Compound & Space group & Functional & Remark & Mean electron mass [electron masses] \\
\hline
PbB2Se2S2 & C2 & TASK & doubtful & 0.79 \\
monoclinic Mg$_{2}$Zr$_{3}$O$_{8}$ & C2/m & HSE06 hybrid DFT & doubtful & 1.26 \\
orthorhombic SrCaMgAsBi & Cmc2$_{1}$ & DFT (PBEsol) & doubtful & 0.28 \\
tetragonal CsLiCdS$_{2}$ & I$\bar{4}$m2 & DFT (PBEsol) & - & 0.25 \\
Ba4AsBr4Cl & Immm & optB86b-vdW & - & 0.48 \\
trigonal LaHfNbO$_{6}$ & P$\bar{3}$1c & DFT-LDA & doubtful & 2.10 \\
hexagonal ordered Mg$_{0.5}$Hg$_{0.5}$O & P6$_{3}$/mmc & DFT (PBEsol) & doubtful & 0.46 \\
tetragonal BaPbSe$_{2}$ & P4/mmm & WC & - & 0.16 \\
CaTlSbBr5Cl & P1 & MVS & doubtful & 0.90 \\
rhombohedral YAl$_{2}$InO$_{6}$ & R$\bar{3}$ & DFT-LDA & - & 0.39 \\
Pb2HfZrO6 & Imm2 & TASK & - & 0.45 \\
rhombohedral CdPbSSe & R3m & r2SCAN+SOC & - & 0.60 \\
orthorhombic In$_{2}$Ga$_{4}$AlP$_{7}$ & Imm2 & r2SCAN meta-GGA & - & 0.34 \\
rhombohedral NaSbTe$_{2}$ & R3m & HSE06 hybrid DFT & - & 0.15 \\
AcInSe2 & R-3m & DFT (PBEsol) & - & 0.64 \\
NaMgTeI & P3m1 & r2SCAN meta-GGA & - & 0.22 \\
monoclinic LiHgCl$_{3}$ & C2/m & mTASK & - & 0.84 \\
tetragonal Na$_{2}$HfBrI$_{5}$ & I4mm & DFT (PBEsol) & doubtful & 0.93 \\
tetragonal NaAgCdSiO$_{4}$ & I$\bar{4}$ & r2SCAN meta-GGA & - & 0.39 \\
Mg3Sb2O8 & R-3m & r2SCAN+rVV10 & - & 0.33 \\
trigonal zinc titanium nitride (ZnTiN$_{2}$) & P3m1 & HLE17 & - & 2.31 \\
monoclinic FrAu$_{2}$CuSe$_{2}$ & C2/m & r2SCAN+D3(BJ) & - & 0.35 \\
tetragonal ordered Mg$_{0.8}$Zn$_{0.2}$Se & I4/m & r2SCAN meta-GGA & - & 0.34 \\
trigonal Ba$_{2}$SF$_{2}$ & P$\bar{3}$m1 & TASK & - & 0.75 \\